Simulation summary

- Ga4TeSeS2, isolated sheet: PBEsol (remark: doubtful) E_vac − E_VBM 5.6 eV
- ordered Hf0.5Zr0.5Se2 [C2/m], isolated sheet, 1-layer slab: HSE06@PBE E_vac − E_VBM 5.9 eV
- SnHfO3 [R-3], isolated sheet, 2 monolayers: LDA E_vac − E_VBM 5.3 eV
- AlBN2 [Pmc21], (010) slab, 15.0 Å thick film: PW91 E_vac − E_VBM 5.3 eV